DFT results

Calculations on a neutral Sn antisite on the Al site (Sn_Al) (site 1 of 2) in Hf12Al3Sn (P4/mmm, #123) (32-atom supercell, elemental reference states) with DFT (PBEsol) yield a formation enthalpy of -0.10 eV.